{"compound": "OH-terminated α-cristobalite SiO2(101) bearing 4.9 single Si–OH groups per square nanometer", "system": "C atom (in C5H12CuNO; bonded to 2 H, N and C) of the adsorbed product of the step O-H* + Cu(dmap)2 → O-Cu(dmap)* + Hdmap (dmap = 1-dimethylamino-2-propoxo), surface concentration Γ = 0.61 nm⁻²", "method": "r2SCAN+rVV10", "remark": "the product may have lower forms", "smallest bond length d(C–H) [Å]": 1.09, "distance from C to its farthest bonded H neighbor [Å]": 1.10, "d(C–N) [Å]": 1.48, "interatomic distance between bonded C atoms [Å]": 1.52, "height above the topmost non-hydrogen atom of the adsorbate-free surface [Å]": 2.3}
{"compound": "amorphous indium-zinc oxide (2:1 In:Zn)", "system": "O atom (bonded to 2 In and 1 Zn; 3.71 Å from the defect) at an O vacancy (charge 0; the missing O was bonded to 1 In and 3 Zn; nearest metals Zn at 1.9 Å, In at 2.2 Å, Zn at 2.3 Å, Zn at 2.3 Å and In at 3.3 Å)", "method": "HSE06 on r2SCAN geometries", "remark": "such values missed their lab check; a learned potential made the glass; includes a lasting rearrangement of the glass", "electric quadrupole coupling constant C_Q of the O-17 nucleus [MHz]": 4.66}
{"compound": "GaN(10-10) with one NH2 adsorbed at each top-layer Ga site and one H at each top-layer N site", "system": "Cl atom (bonded to Mo; Cl-Mo 2.32 Å) of intact adsorbed MoO2Cl2, surface concentration Γ = 1.01 nm⁻²", "method": "r2SCAN ΔSCF on r2SCAN+rVV10 geometries", "remark": "not checked against measurements", "Cl 2p3/2 core-electron binding energy shift (ΔCEBE) relative to Cl bound to Mo in an isolated MoO2Cl2 molecule [eV]": -3.93, "initial-state contribution to the chlorine 2p3/2 chemical shift from chlorine bonded to molybdenum in MoO2Cl2 vapour [eV]": -2.62, "final-state contribution to the Cl 2p3/2 core-level shift relative to Cl bonded to Mo in gas-phase MoO2Cl2 [eV]": -1.31}
{"compound": "GaAs(110) fully covered with Ga–OH and As–H groups (one adsorbate per top-layer Ga or As)", "system": "band of the O-H stretch of weakly hydrogen-bonded OH bonded to Ga (one mode per cell) at the reacting site after the step O-H* + SiMe3(NMe2) → O-SiMe3* + HNMe2, 1.4 nm² per periodic cell", "method": "DFT (PBEsol)", "remark": "not checked against measurements; the product may have lower forms", "infrared intensity I_⊥ (per cell, field perpendicular to the surface plane) [km/mol]": 48}
{"compound": "hydroxylated (0001) surface of hexagonal La2O3 with 10.0 OH groups per square nanometer", "system": "band of the antisymmetric La-O stretch of O bonded to Hf and three La (one mode per cell) at the reacting site after the step O-H* + O-HfCl3* → (O)2HfCl2* + HCl (earlier: HfCl4 binds at O-H and loses Cl as HCl), 1.2 nm² per periodic cell", "method": "rev-vdW-DF2", "remark": "one of several forms of this termination; the product may have lower forms", "average bond length for the stretching mode [Å]": 2.438}
{"compound": "MoN (molybdenum mononitride)", "space_group": "No. 62", "system": "magnesium interstitial defect", "method": "r2SCAN meta-GGA", "Mg Bader charge [e]": 1.61, "Mg magnetic moment [Bohr magnetons]": 0, "Ω_rel [Å^3]": 15.5, "shortest Mg-N interatomic distance [Å]": 1.87, "shortest Mg-Mo interatomic distance [Å]": 2.29}
{"compound": "isolated Ge adatom on the clean (010) surface of NiSi (space group Pnma, shortest axis b)", "method": "RPBE", "remark": "not checked against measurements; probably depends on the cell's size; the thin slab distorts; the surface is metastable, as it has a lower form", "adsorption energy referenced to the isolated gas-phase atom (negative if bound) [eV]": -4.070}
{"compound": "rhombohedral bismuth telluride", "system": "strontium replacing bismuth", "method": "HSE06 hybrid DFT", "remark": "this method missed its lab check", "maximum stable charge state [e]": 0.00, "lowest stable defect charge state [e]": -1}
{"compound": "wurtzite AlN", "space_group": "P63mc", "system": "Li on Al's site, charge 0, spin 1, about Cs symmetry, nucleus: Al with 4 N at 1.87 to 1.89 Å, 1.89 Å from the atom with the most spin", "method": "r2SCAN on HSE06 geometries", "quadrupole coupling constant C_Q(²⁷Al) [MHz]": 3.64, "atomic spin population (Voronoi partitioning) [electrons]": -0.003}
{"compound": "Zr–O bond cleavage in Zr(OH)3-OZr(OH)3 (a cluster model of ZrO2) by HF2⁻ in aqueous solution", "system": "1 M etchant, 4 more waters treated explicitly, bond from the metal to the incoming group forms first", "method": "ωB97M-V/C-PCM//B3LYP-D4", "remark": "this method missed its lab check; includes the metal's uptake of water; the metal may hold too few waters; forms with a further bridge, which can be much lower, were left out", "Gibbs free energy of association of the separated reactants into the reactant complex at 25 °C [kJ mol⁻¹]": -135.7, "G(TS1) − G(separated reactants) for Zr–F formation at 25 °C [kJ mol⁻¹]": -114.1, "Gibbs free energy of the first intermediate (bond intact, new non-water ligand on the metal) relative to the separated reactants at 25 °C [kJ mol⁻¹]": -174.6, "ΔG‡_TS2 vs. infinitely separated reactants, Zr-F formation with Zr-O scission, 25 °C [kJ mol⁻¹]": -152.6, "second-intermediate free energy referenced to the free reactants (bond not yet broken, entering group other than water bonded to the metal, 25 °C) [kJ mol⁻¹]": -205.1, "Gibbs energy of the third transition state relative to the separated reactants (Zr-O forms and Zr-O breaks, 25 °C) [kJ/mol]": -159.9}
{"compound": "rutile titanium dioxide", "system": "rhodium replacing titanium, charge +2, spin 3/2, about C2 symmetry, nucleus: Ti with 6 O at 1.80 to 2.19 Å, 3.07 Å from the atom with the most spin, mean of 2 alike", "method": "PBEsol on HSE06 geometries", "remark": "the ground state is unsure", "atomic spin population (Voronoi partitioning) [electrons]": 0.002}
{"compound": "Si3N4(0001) (β phase, clean surface)", "system": "band of the C-C stretch of CH3 bonded to C (mixed with the N-C stretch of CH3 bonded to N; the 2nd highest in wavenumber of 3 such; 2 modes per cell) at the reacting site after the step Hf(NEtMe)4 → Hf(NEtMe)3* + NEtMe*, 1.5 nm² per periodic cell", "method": "DFT (PBEsol)", "remark": "not checked against measurements; the product may have lower forms", "infrared intensity I_⊥ (per cell, field perpendicular to the surface plane) [km/mol]": 7.0}
{"compound": "tetragonal rutile tin dioxide", "system": "technetium replacing tin, charge 0, spin 3/2, about D2h symmetry, nucleus: Sn with 6 O at 2.06 to 2.07 Å, 3.71 Å from the atom with the most spin, mean of 4 alike, the higher in isotropic coupling's size of 2 such", "method": "r2SCAN on HSE06 geometries", "atomic spin population (Voronoi partitioning) [electrons]": 0.004}
{"compound": "atomic I adsorbed on Si-terminated CoSi2(111) precovered with 3.4 (EtCp) per nm²", "system": "slab cell with a surface area of 1.49 nm²", "method": "optB88-vdW//rev-vdW-DF2", "remark": "the same calculation in rev-vdW-DF2 missed its lab check on clean surfaces; the layer has a lower arrangement that the search missed; the clean surface's cell may differ in width", "change in adsorption energy relative to the clean surface (positive = weaker binding) [eV]": 0.05}
{"compound": "O interstitial near the SiO2/4H-SiC(1-100) interface", "system": "0.1 Å inward from interface 2 in amorphous SiO2, bonded to 1 C + 2 Si at q = +2 and to 2 Si at q = -2", "method": "HSE06 hybrid DFT", "remark": "one site in one model; one charge is only metastable; its rebonding leaves an atom further out short of a bond; its depth differs with its charge; this method missed its lab check; includes rebonding", "vertical charge transition level (charge -1 to 0) above the valence-band maximum of 4H-SiC [eV]": 0.63, "structural relaxation energy after vertical charging, q = -1 to q = 0 [eV]": 2.79, "ΔQ = (Σ m_i ΔR_i²)^½ between charge states 0 and -1 [amu^½ Å]": 12.5}
{"compound": "Si–Si bond-breaking reaction in H2O solution between the F⁻ anion and an edge SiF2-Si unit of the H-saturated Si10 cage representing a silicon (100) facet", "system": "3 extra explicit H2O, [etchant] = 1 M, associative pathway", "method": "ωB97M-V/SMD//B3LYP-D4", "remark": "this method missed its lab check", "Eyring log(k_2/M⁻¹ s⁻¹) per bond at 25 °C and infinite dilution": 7.3}
{"compound": "SiH3Cl* scission to SiH3* + Cl* on Si-terminated NbSi2 (10-12) precovered by 9.1 Cl nm⁻²", "system": "slab cell with a surface area of 1.53 nm²", "method": "rev-vdW-DF2", "remark": "this method missed its lab check on clean surfaces' barriers; the surface itself rearranges; the layer rearranges into a lower form than its reference; an adsorbed state may be short-lived; the layer has a lower arrangement that the search missed; the barrier may be too high, as the path starts above the reactants' lowest state; counts from the reactant's rearranged layer; the top may be too high, as its layer is in a higher form than the reactant's; the search may have missed a lower arrangement of the layer; may include a further rebuilding of the surface", "forward activation barrier from the adsorbed reactant [eV]": 2.46}
{"compound": "Ta2N", "space_group": "P-31m", "system": "Sb migration by the interstitial mechanism", "method": "r2SCAN meta-GGA", "remark": "not checked against measurements", "in-plane migration barrier, (001) plane [eV]": 1.39, "migration energy for three-dimensional diffusion [eV]": 2.93, "dissolution energy of Sb at the rate-limiting saddle point (reference: bulk antimony) [eV]": 10.42}
{"compound": "transfer of one hydrogen atom from HCOOH* to the surface, leaving HCOO*, on Rh(211) initially covered with 1.7 Cp rings/nm²", "system": "slab cell with a surface area of 1.78 nm²", "method": "RPBE//rev-vdW-DF2", "remark": "the search may have missed a lower arrangement of the layer; the clean surface's cell may differ in width", "transition-state destabilisation relative to the clean surface, both energies referenced to the gas (positive = less stable) [eV]": -0.02}
{"compound": "diamond cubic silicon", "system": "complex formed by arsenic on a lattice site and a chlorine interstitial defect, spin-polarized, total moment 1 μB at charge state +1 and 0 μB at charge state 0, not the lowest-energy structure but a metastable one at charge state +1", "method": "HSE06 hybrid DFT", "remark": "it has rearranged away from the named sites; one charge is never the lowest (negative U)", "ΔQ in the one-dimensional configuration coordinate diagram (+1/0) [amu^½ Å]": 3.01, "max. atomic displacement, +1/0 [Å]": 0.30}
{"compound": "HfO2(-111) (monoclinic, fluorinated, F coverage 18.3 nm⁻²)", "system": "O atom (bonded to C) of intact adsorbed CoCp(CO)2, surface concentration Γ = 0.76 nm⁻²", "method": "r2SCAN ΔSCF on r2SCAN+rVV10 geometries", "remark": "its lab check passed, but had no case like this; the surface is metastable, as it has a lower form; a bond of the surface opens", "E_B(O 1s) (adsorbate-free surface E_vac = 0, calibrated to one experimental line) [eV]": 539.40, "O 1s relative binding energy (substrate line set to zero) [eV]": 1.56, "O 1s XPS shift due to initial-state effects, measured from the substrate's own peak [eV]": 0.61, "final-state contribution to the O 1s core-level shift relative to the substrate peak [eV]": 0.95}
{"compound": "interstitial hydrogen (H) at the metastable coincident interface between Ta-terminated WC-type TaN(0001) and Al-terminated θ-CuAl2(001)", "system": "one solute atom per 1.08 nm², with TaN strained 0.1% and -3.7% to fit a 3:15 surface-cell match at 15° rotation", "method": "r2SCAN meta-GGA", "remark": "this method missed its lab check; an idealized interface, with no sites tried inside the TaN; the clean interface may be only metastable; the fracture surfaces are metastable; the host has moments that may be an artifact; the conductor would break within itself first", "Rice-Wang change in cleavage work per impurity atom (negative when embrittling), impurity left on the CuAl2 side of the cleaved interface [eV]": -0.48, "ΔW_sep (solute on the CuAl2 fracture surface) [J/m²]": -0.07}
{"compound": "oxygen vacancy near the HfO2/GaAs(110) interface", "system": "in amorphous HfO2, 4.2 Å from interface 1, where the upper (110) face of GaAs meets HfO2, with 4 bonds to Hf", "method": "HSE06 hybrid DFT", "remark": "one site in one model; includes a wider rearrangement of the stack; not converged with the cell's size; this method missed its lab check", "defect effective U parameter centered on charge state 0 [eV]": 1.30}
{"compound": "amorphous gallium-zinc oxide (1:1 Ga:Zn)", "system": "Zn atom (neighbours O at 1.93, 1.93 and 2.06 Å; H at 1.74 Å; nearest metal Zn at 2.76 Å; 1.74 Å from the defect) at interstitial H (charge -1; as H on metal; nearest metals Zn at 1.7 Å, Zn at 1.8 Å, Zn at 2.3 Å, Zn at 2.4 Å and Zn at 2.7 Å)", "method": "LAK on r2SCAN geometries", "remark": "such values missed their lab check; a learned potential made the glass; usually not the lowest form at this charge; includes a lasting rearrangement of the glass", "C_Q(⁶⁷Zn) [MHz]": -25.3, "asymmetry η_Q of the quadrupole coupling tensor": 0.43}